{"compound": "SrBi2S6", "space_group": "P-31m", "system": "+2% uniaxial strain along [1-100], other dimensions held", "method": "r²SCAN", "average nearest-neighbor distance ⟨d_NN⟩ [Å]": 2.675, "minimum distance from S to its nearest neighbors [Å]": 2.626, "maximum distance from S to its first-shell neighbors [Å]": 2.640}
{"compound": "CsCaBr3", "space_group": "P4/mbm", "method": "HSE06", "calculated electronic band gap [eV]": 5.71}
{"compound": "Cd2GeSiAs4", "space_group": "I-42m", "method": "r²SCAN", "density of states within about 0.4 eV of the Fermi energy [states/eV per atom]": 0.176, "highest Gamma-point phonon wavenumber of the calculated cell [cm^-1]": 382.6}
{"compound": "Ba2SrSnSe3S", "space_group": "#6", "method": "HSE06", "formation enthalpy [eV atom⁻¹]": -1.79}
{"compound": "In7Sn2", "space_group": "P-31m", "system": "-0.8% biaxial strain in the (11-20) plane", "method": "PBEsol", "lowest Γ-point phonon frequency excluding acoustic modes (imaginary reported as negative) [cm^-1]": 33.67}
{"compound": "Ga2AlN2As", "space_group": "#156", "method": "OFR2", "density of states within about 0.2 eV of the Fermi energy [states/eV per atom]": 0.157}
{"compound": "InAl3N3Sb", "space_group": "#6", "method": "SCAN", "calculated electronic band gap [eV]": 0.00}
{"compound": "Ir2Ag3", "space_group": "#166", "method": "r²SCAN", "volume per atom [Å3/atom]": 15.7}